First-principles data

crystal	space group	method	result
YMnAl5	P4/mmm	r2SCAN meta-GGA	highest spin moment in any atom-centred sphere 2.66 Bohr magnetons
AlGe$_3$Sr$_2$	Fmmm	r2SCAN meta-GGA	mean Bader effective charge Q$_B$ of Sr 1.36 e; mean Bader effective charge Q$_B$ of Al 1.07 e; mean Bader effective charge Q$_B$ of Ge -1.26 e
CaH$_7$Na$_5$	Cmcm	HSE06 hybrid DFT	theoretical bandgap energy 4.2 eV
YIrGa4	Cmcm	r2SCAN meta-GGA	color coordinate L* 81; CIE a* -1; b* value 3; C* value in CIELAB color space 3
B$_2$RhRuSr	I$\bar{4}$m2	r2SCAN meta-GGA	elastic constant C$_{11}$ 238 GPa; elastic constant C$_{12}$ 79.1 GPa; elastic constant C$_{13}$ 40.3 GPa; elastic constant C$_{33}$ 127 GPa; elastic constant C$_{44}$ 23.2 GPa; elastic constant C$_{66}$ 128 GPa
Cl$_2$SiSr$_3$	Immm	r²SCAN+rVV10	ΔE$_{hull}$ 32 meV per atom; cohesive energy 3.89 eV atom⁻¹; volumetric mass density 3.27 g/cc
GeIr$_2$Mg$_2$	P4/mbm	r2SCAN meta-GGA	theoretical E$_{gap}$ with SO coupling 0.00 eV
MnO$_6$SbZn$_2$	P1	r²SCAN+U	conduction-band effective mass at 3° from the c axis 1.8 m0; effective mass of electrons at an angle of 11° to the crystallographic a axis 6.0 m0; conduction-band effective mass 12° off the ac-plane normal 11 m0